* γ-InSe in space group R3m with Cl on 3.12% of its Se sites, N(Cl) = 5.3×10²⁰ cm⁻³, layered bulk, ordered neutral dopant array, site with 3 nearest In in its layer's upper half along z, undoped-host r2SCAN+rVV10 cell, no SOC: LAK on r²SCAN+rVV10 geometries (remark: not checked against measurements) host-core-aligned shift of the valence band maximum (VBM) with doping -0.055 eV, VBM spectral weight 97 %, Cl contribution to the valence band maximum 0.5 %, doping-induced conduction band edge shift (aligned at the host cores) -0.098 eV, remaining spectral weight at the bottom of the conduction band 96 %, chlorine character of the conduction band edge 1.7 %
* MgZnO2 (Pmc2₁) with Ga replacing 3.12% of the Mg atoms, a dopant density of 6.6×10²⁰ cm⁻³, neutral dopants arranged periodically in an ordered alloy, fixed undoped r2SCAN cell, without spin-orbit interaction: LAK on r²SCAN geometries (remark: not checked against measurements) host-core-aligned shift of the valence band maximum (VBM) with doping -0.015 eV, VBM spectral weight 96 %, Ga contribution to the valence band maximum 0.0 %, doping-induced conduction band edge shift (aligned at the host cores) -0.091 eV, remaining spectral weight at the bottom of the conduction band 98 %, gallium character of the conduction band edge 2.4 %
* 2H-WS2 (P63/mmc) with F on 1% of the S sites (3.7×10²⁰ cm⁻³), bulk layered crystal, periodic array of neutral dopants, at the undoped r2SCAN+rVV10 lattice, site symmetry m, no spin-orbit coupling: LAK on r²SCAN+rVV10 geometries (remark: not checked against measurements; another form is close in energy, and other methods may prefer it) host-core-aligned shift of the valence band maximum (VBM) with doping -0.005 eV, VBM spectral weight 98 %, F contribution to the valence band maximum 0.2 %, valence-band-edge spin splitting ΔE_v (minority − majority) 0.010 eV, doping-induced conduction band edge shift (aligned at the host cores) -0.020 eV, remaining spectral weight at the bottom of the conduction band 57 %
* antimony-doped α-Ga2O3 (R-3c), 6.25% Ga-site substitution, 2.6×10²¹ cm⁻³, periodically repeated neutral dopants, lattice constants fixed at the undoped r2SCAN values, no SOC: DFT (r2SCAN) (remark: not checked against measurements) host-core-aligned shift of the valence band maximum (VBM) with doping -0.046 eV, VBM spectral weight 94 %, Sb contribution to the valence band maximum 0.7 %
* 4H-SiC:Tl (P63mc, [Tl] = 3.0×10²¹ cm⁻³, 6.25% of C sites), neutral dopant in a periodic supercell, hexagonal site with 4 Si neighbors, undoped r2SCAN lattice parameters, 3m site symmetry, without SOC: HSE06 on r²SCAN geometries (remark: not checked against measurements; the structure may be peculiar to so small a cell; another form is close in energy, and other methods may prefer it) host-core-aligned shift of the valence band maximum (VBM) with doping -0.324 eV, VBM spectral weight 72 %, Tl contribution to the valence band maximum 0.3 %
* GaAs (F-43m) with Ca replacing 3.12% of the Ga atoms (6.9×10²⁰ cm⁻³), periodically repeated neutral dopants, lattice constants fixed at the undoped r2SCAN values, no SOC: TASK on r²SCAN geometries (remark: not checked against measurements) host-core-aligned shift of the valence band maximum (VBM) with doping 0.068 eV, VBM spectral weight 91 %, Ca contribution to the valence band maximum 2.6 %, doping-induced conduction band edge shift (aligned at the host cores) 0.035 eV, remaining spectral weight at the bottom of the conduction band 88 %, calcium character of the conduction band edge 0.0 %
* 3C-SiC (F-43m) with Tl on 1.56% of the C sites (7.6×10²⁰ cm⁻³), periodic array of neutral dopants, at the undoped r2SCAN lattice, no spin-orbit coupling: LAK on r²SCAN geometries (remark: not checked against measurements) host-core-aligned shift of the valence band maximum (VBM) with doping -0.111 eV, VBM spectral weight 88 %, Tl contribution to the valence band maximum 0.5 %, valence-band-edge spin splitting ΔE_v (minority − majority) 0.010 eV, doping-induced conduction band edge shift (aligned at the host cores) -0.030 eV, remaining spectral weight at the bottom of the conduction band 95 %
* InAs (F-43m) with Ti replacing 3.12% of the In atoms (5.6×10²⁰ cm⁻³), q = 0 dopants in a periodic supercell, undoped-host r2SCAN+rVV10 lattice parameters, -42m site symmetry, scalar-relativistic: TASK on r²SCAN geometries (remark: not checked against measurements; another form is close in energy, and other methods may prefer it) host-core-aligned shift of the valence band maximum (VBM) with doping -0.094 eV, VBM spectral weight 90 %, Ti contribution to the valence band maximum 3.4 %, valence-band-edge spin splitting ΔE_v (minority − majority) 0.026 eV, doping-induced conduction band edge shift (aligned at the host cores) 0.102 eV, remaining spectral weight at the bottom of the conduction band 95 %
* ZnTe (F-43m) at 6.25% Cu occupancy of the Zn site (1.1×10²¹ Cu atoms per cm³), periodic doping, neutral charge state, lattice vectors held at pristine r2SCAN+rVV10 values, SOC off: DFT (r2SCAN) (remark: not checked against measurements) host-core-aligned shift of the valence band maximum (VBM) with doping 0.211 eV, VBM spectral weight 88 %, Cu contribution to the valence band maximum 13 %, doping-induced conduction band edge shift (aligned at the host cores) 0.080 eV, remaining spectral weight at the bottom of the conduction band 99 %, copper character of the conduction band edge 1.4 %
* cubic SrTiO3 (Pm-3m) doped with Ge on 6.25% of the Ti sites (1.0×10²¹ cm⁻³), periodically repeated neutral dopants, lattice constants fixed at the undoped r2SCAN values, no SOC: HSE06 on r²SCAN geometries (remark: not checked against measurements) host-core-aligned shift of the valence band maximum (VBM) with doping 0.010 eV, VBM spectral weight 100 %, Ge contribution to the valence band maximum 0.0 %, doping-induced conduction band edge shift (aligned at the host cores) 0.049 eV, remaining spectral weight at the bottom of the conduction band 83 %, germanium character of the conduction band edge 0.0 %
* hexagonal GaN (P63mc) in which P substitutes for 1.39% of the N (dopant concentration 6.1×10²⁰ cm⁻³), periodically repeated neutral dopants, lattice constants fixed at the undoped r2SCAN values, no SOC: LAK on r²SCAN geometries (remark: not checked against measurements) host-core-aligned shift of the valence band maximum (VBM) with doping 0.047 eV, VBM spectral weight 95 %, P contribution to the valence band maximum 8.4 %, doping-induced conduction band edge shift (aligned at the host cores) 0.045 eV, remaining spectral weight at the bottom of the conduction band 98 %, phosphorus character of the conduction band edge 0.5 %
* 2H-phase WSe2 (P63/mmc) with 4.17% Tc-for-W substitution (dopant concentration 6.7×10²⁰ cm⁻³), bulk layered material, dopants in the neutral charge state, periodically repeated, pristine-host r2SCAN+rVV10 cell, C2v (mm2) point symmetry at the dopant site, without SOC: TASK on r²SCAN+rVV10 geometries (remark: not checked against measurements; another form is close in energy, and other methods may prefer it) host-core-aligned shift of the valence band maximum (VBM) with doping -0.039 eV, VBM spectral weight 95 %, Tc contribution to the valence band maximum 5.2 %, valence-band-edge spin splitting ΔE_v (minority − majority) 0.047 eV
* ZnSe (F-43m) with P replacing 1.56% of the Se atoms (3.4×10²⁰ cm⁻³), periodically repeated neutral dopants, lattice constants fixed at the undoped r2SCAN values, no SOC: TASK on r²SCAN geometries (remark: not checked against measurements) host-core-aligned shift of the valence band maximum (VBM) with doping 0.101 eV, VBM spectral weight 81 %, P contribution to the valence band maximum 8.8 %, doping-induced conduction band edge shift (aligned at the host cores) 0.035 eV, remaining spectral weight at the bottom of the conduction band 99 %, phosphorus character of the conduction band edge 0.6 %
* γ-InSe (R3m) with P on 2% of the Se sites (3.4×10²⁰ cm⁻³), bulk layered crystal, periodic array of neutral dopants, site beside 3 In (in its layer's lower half, along z), at the undoped r2SCAN+rVV10 lattice, site symmetry 3m, no spin-orbit coupling: LAK on r²SCAN+rVV10 geometries (remark: not checked against measurements; another form is close in energy, and other methods may prefer it) host-core-aligned shift of the valence band maximum (VBM) with doping 0.096 eV, VBM spectral weight 91 %, P contribution to the valence band maximum 7.1 %, doping-induced conduction band edge shift (aligned at the host cores) 0.038 eV, remaining spectral weight at the bottom of the conduction band 99 %, phosphorus character of the conduction band edge 0.7 %
* Nb_Ge-doped rutile-type GeO2 (P42/mnm) at 4.17% Ge-site occupancy (1.5×10^21 cm^-3), periodically repeated neutral dopants, lattice constants fixed at the undoped r2SCAN values, no SOC: LAK on r²SCAN geometries (remark: not checked against measurements) host-core-aligned shift of the valence band maximum (VBM) with doping -0.020 eV, VBM spectral weight 99 %, Nb contribution to the valence band maximum 0.1 %, valence-band-edge spin splitting ΔE_v (minority − majority) -0.001 eV, doping-induced conduction band edge shift (aligned at the host cores) 0.212 eV, remaining spectral weight at the bottom of the conduction band 93 %
* GaSb (F-43m) at 6.25% C occupancy of the Sb site (1.1×10²¹ C atoms per cm³), periodic doping, neutral charge state, lattice vectors held at pristine r2SCAN+rVV10 values, SOC off: DFT (r2SCAN) (remark: not checked against measurements) host-core-aligned shift of the valence band maximum (VBM) with doping 0.008 eV, VBM spectral weight 91 %, C contribution to the valence band maximum 2.4 %, doping-induced conduction band edge shift (aligned at the host cores) -0.443 eV, remaining spectral weight at the bottom of the conduction band 80 %, carbon character of the conduction band edge 5.2 %
* hexagonal wurtzite-phase CdSe, space group P6₃mc (No. 186), with I on 6.25% of the Se sites (1.1×10^21 cm^-3), periodic doping, neutral charge state, lattice vectors held at pristine r2SCAN+rVV10 values, SOC off: HSE06 on r²SCAN geometries (remark: not checked against measurements) host-core-aligned shift of the valence band maximum (VBM) with doping -0.048 eV, VBM spectral weight 90 %, I contribution to the valence band maximum 1.0 %, doping-induced conduction band edge shift (aligned at the host cores) -0.142 eV, remaining spectral weight at the bottom of the conduction band 98 %, iodine character of the conduction band edge 1.6 %
* 2H-phase MoSe2 (P63/mmc) with 2.08% S-for-Se substitution (dopant concentration 6.7×10²⁰ cm⁻³), layered bulk, neutral dopants in a periodic supercell, undoped r2SCAN+rVV10 lattice parameters, without SOC: HSE06 on r²SCAN+rVV10 geometries (remark: not checked against measurements) host-core-aligned shift of the valence band maximum (VBM) with doping 0.006 eV, VBM spectral weight 100 %, S contribution to the valence band maximum 0.7 %, doping-induced conduction band edge shift (aligned at the host cores) 0.009 eV, remaining spectral weight at the bottom of the conduction band 99 %, sulfur character of the conduction band edge 0.4 %
* AlP (F-43m) with Te replacing 1.56% of the P atoms (3.8×10²⁰ cm⁻³), periodically repeated neutral dopants, lattice constants fixed at the undoped r2SCAN values, no SOC: TASK on r²SCAN geometries (remark: not checked against measurements) host-core-aligned shift of the valence band maximum (VBM) with doping -0.020 eV, VBM spectral weight 99 %, Te contribution to the valence band maximum 1.3 %, doping-induced conduction band edge shift (aligned at the host cores) -0.055 eV, remaining spectral weight at the bottom of the conduction band 99 %, tellurium character of the conduction band edge 1.4 %
* Mo_Ge-doped rutile-type GeO2 (P42/mnm) at 6.25% Ge-site occupancy (2.2×10^21 cm^-3), periodically repeated neutral dopants, lattice constants fixed at the undoped r2SCAN values, no SOC: HSE06 on r²SCAN geometries (remark: not checked against measurements) host-core-aligned shift of the valence band maximum (VBM) with doping -0.021 eV, VBM spectral weight 99 %, Mo contribution to the valence band maximum 0.1 %, valence-band-edge spin splitting ΔE_v (minority − majority) 0.020 eV, doping-induced conduction band edge shift (aligned at the host cores) 0.282 eV, remaining spectral weight at the bottom of the conduction band 91 %
* cubic SrTiO3 (Pm-3m) doped with La on 6.25% of the Sr sites (1.0×10²¹ cm⁻³), periodically repeated neutral dopants, lattice constants fixed at the undoped r2SCAN values, no SOC: HSE06 on r²SCAN geometries (remark: not checked against measurements; forms that distort the whole host were lower) host-core-aligned shift of the valence band maximum (VBM) with doping -0.062 eV, VBM spectral weight 99 %, La contribution to the valence band maximum 0.2 %, doping-induced conduction band edge shift (aligned at the host cores) 0.020 eV, remaining spectral weight at the bottom of the conduction band 100 %, lanthanum character of the conduction band edge 0.3 %
* 2H-phase WS2 (P63/mmc) with 1% Sb-for-S substitution (dopant concentration 3.7×10²⁰ cm⁻³), layered bulk, neutral dopants in a periodic supercell, undoped r2SCAN+rVV10 lattice parameters, without SOC: TASK on r²SCAN+rVV10 geometries (remark: not checked against measurements) host-core-aligned shift of the valence band maximum (VBM) with doping 0.049 eV, VBM spectral weight 97 %, Sb contribution to the valence band maximum 1.5 %, doping-induced conduction band edge shift (aligned at the host cores) 0.002 eV, remaining spectral weight at the bottom of the conduction band 98 %, antimony character of the conduction band edge 0.3 %
* AlAs (F-43m) with Be on 6.25% of the Al sites (1.4×10²¹ cm⁻³), periodic array of neutral dopants, at the undoped r2SCAN lattice, no spin-orbit coupling: TASK on r²SCAN geometries (remark: not checked against measurements) host-core-aligned shift of the valence band maximum (VBM) with doping 0.162 eV, VBM spectral weight 98 %, Be contribution to the valence band maximum 1.3 %, doping-induced conduction band edge shift (aligned at the host cores) 0.138 eV, remaining spectral weight at the bottom of the conduction band 100 %, beryllium character of the conduction band edge 2.0 %
* CdTe (F-43m) with P replacing 6.25% of the Te atoms (9.0×10²⁰ cm⁻³), periodic doping, neutral charge state, lattice vectors held at pristine r2SCAN+rVV10 values, SOC off: TASK on r²SCAN geometries (remark: not checked against measurements) host-core-aligned shift of the valence band maximum (VBM) with doping 0.086 eV, VBM spectral weight 96 %, P contribution to the valence band maximum 6.8 %, doping-induced conduction band edge shift (aligned at the host cores) 0.041 eV, remaining spectral weight at the bottom of the conduction band 99 %, phosphorus character of the conduction band edge 3.1 %